At the HSE06+D3(BJ) level, CuSiSO$_2$ (#26) (at 2 GPa) (remark: doubtful) shows a net spin moment of 0.20 μB/atom. At the DFT-HSE06 level, MgCd$_2$CuO$_4$ (#160) shows a net spin moment of 0.12 μB/atom. According to DFT-HSE06, CaInGeH (#156) has a length of lattice vector a of 4.344 Å, a lattice parameter c of 5.007 Å, a density ρ of 4.639 g/cm3 and an average nearest-neighbor distance ⟨d$_{NN}$⟩ of 2.249 Å. At the DFT-r2SCAN level, NbWCN (#38) shows a volume per atom of 10.7 Å^3/atom. At the G0W0+BSE level, K$_2$NbSbO$_6$ (#225) shows a n$_{BSE}$(589 nm) of 2.123. At the HISS level, NbAu (#123) shows a density of states N(E) averaged over approximately E$_F$ ± 0.2 eV of 0.510 states/eV per atom, an average v$_F$ of 7.367 10⁵ m/s, a G$_H$ of 86.44 GPa, a Young's modulus E in the Hill approximation of 226.8 GPa, a C11 of 318.6 GPa and a C12 of 127.3 GPa. At the PET-OMAD-S (machine-learned potential) level, Zn$_2$MoO$_5$ (#5) (at 6 GPa) (remark: without LO-TO splitting) shows a highest Γ-point phonon frequency of 836 1/cm. According to DFT-PBEsol, In$_6$PAs$_4$Sb (#156) has a ΔE$_f$ of -0.15 eV/atom. According to DFT-HSE06, InAl3P3Sb (P3m1) has a C13 of 37.46 GPa, a C33 of 154.8 GPa, a C44 of 32.61 GPa, a ν$_H$ of 0.271, an empirical Vickers hardness estimate of 6.026 GPa and a longitudinal acoustic velocity (polycrystalline average) of 5.955 km/s. According to r2SCAN+D3(BJ)-ATM+SOC, Cs2SnBr3ClI2 (Fmm2) has a calculated band gap of 0.97 eV. According to PET-OMat-S (machine-learned potential), Mn$_3$ReGa$_4$Si$_4$ (#107) has a bulk modulus B$_0$ of 169 GPa. According to DFT-HSE06, MnIn (P6/mmm) (+1% uniaxial strain along [11-20]) has a volume per atom of 22.9 Å^3/atom. According to M08-HX, aluminium sulphide (#12) has a calculated E$_g$^dir of 5.576 eV. When Al2S3 (P61) is measured, the band gap is 4.1 eV. At the PET-OMat-S (machine-learned potential) level, SrHfPtAs$_2$ (#119) shows a ΔE$_f$ of -0.95 eV/atom. At the DFT-PBEsol level, calcium carbodiimide (#166) (remark: doubtful: two programs disagree under PBEsol) shows a mean κ$_{lat}$ (T = 300 K) of 16.16 W/m·K, a lattice contribution to the thermal conductivity normal to the c axis at room temperature of 15.78 W/m·K, a lattice thermal conductivity parallel to c (300 K) of 16.93 W/m·K and an average lattice thermal conductivity of the isotopically pure crystal at room temperature of 16.39 W/m·K. At the DFT-r2SCAN level, MgAgCl$_3$ (#148) (+1.5% biaxial strain in the (0001) plane) shows a volume per atom of 22.6 Å^3/atom. At the DFT-HSE06 level, SbRh$_3$ (#221) (-2.4% biaxial strain in the (001) plane) shows a wavenumber of the lowest-lying optical phonon at the Brillouin zone centre (negative if imaginary) of 121.0 1/cm. According to DFT-PBEsol, BeZn$_3$S$_4$ (#215) has a hole effective mass m$_h$* harmonically averaged over directions of 0.453 mₑ, a G$_H$ of 40.47 GPa, a Young's modulus E in the Hill approximation of 104.5 GPa, a C11 of 118.1 GPa and a C12 of 65.88 GPa. At the WC level, PdSnSe2 (R-3m) shows a calculated band gap of 0.00 eV. At the MACE-MPA-0 (machine-learned potential) level, Ca$_2$NiCu (#38) (remark: without LO-TO splitting) shows a highest Γ-point phonon frequency of 206 1/cm. According to DFT-PBEsol, InSeS (#14) has a hole effective mass m$_h$* harmonically averaged over directions of 0.759 mₑ, a G$_H$ of 15.07 GPa, a Young's modulus E in the Hill approximation of 38.73 GPa, a ν$_H$ of 0.285 and a longitudinal acoustic velocity (polycrystalline average) of 3.204 km/s. According to PET-MAD-S 1.6 (machine-learned potential), ScZr$_4$Cd (#65) has a ΔE$_f$ of -0.06 eV/atom. At the DFT-PBEsol level, Mg5CdS2Se2Te2 (P1) shows a ΔE$_f$ of -1.03 eV/atom. At the DFT-PBEsol level, ordered Sr$_{0.5}$Ba$_{0.5}$F$_2$ (#166) shows a C33 of 107.9 GPa, a C44 of 30.65 GPa, a ν$_H$ of 0.314, a longitudinal acoustic velocity (polycrystalline average) of 4.729 km/s, a shear sound speed (polycrystalline) of 2.464 km/s and a Debye temperature Θ$_D$ from the average sound velocity of 315.6 K. According to DFT (LDA), trimagnesium dinitride (#194) (-2.25% biaxial strain in the (0001) plane, other dimensions held) has a calculated band gap of 1.73 eV. Experiment gives unstrained Mg3N2 (anti-bixbyite, Ia-3) a band gap of 2.8 eV. According to DFT-PBEsol, Ta$_3$Nb$_2$Au (#123) has a (ρλ)_ab of 7.417 10⁻¹⁶ Ω m², a (ρλ)_c of 14.54 10⁻¹⁶ Ω m², a ν$_H$ of 0.370, a longitudinal acoustic velocity (polycrystalline average) of 4.382 km/s, a shear sound speed (polycrystalline) of 1.992 km/s and a Debye temperature Θ$_D$ from the average sound velocity of 257.6 K. According to DFT-PBEsol, lanthanum lutetium oxide (#156) has an electron effective mass m* of 1.10 mₑ. At the DFT (LDA) level, BaNi$_3$ (#166) shows a calculated band gap of 0.00 eV. At the MACE-MPA-0 (machine-learned potential) level, ordered Cs$_{0.5}$Rb$_{0.5}$LiZnO$_2$ (#21) (+1% uniaxial strain along [001]) shows a strain-induced change in total energy of 0.434 meV/atom and a tension-positive uniaxial stress of 0.900 GPa. According to MS1, Ru$_2$AgCu$_5$ (#123) has a ΔE$_f$ of 0.29 eV/atom. According to DFT-PBEsol, CsLiPtF$_6$ (#149) has a G$_H$ of 10.19 GPa, a Young's modulus E in the Hill approximation of 26.87 GPa, a C11 of 36.01 GPa, a C12 of 16.53 GPa and a C13 of 17.90 GPa. According to DFT-HSE06, RaBaSe$_2$ (#166) has a calculated E$_g$^dir of 3.096 eV.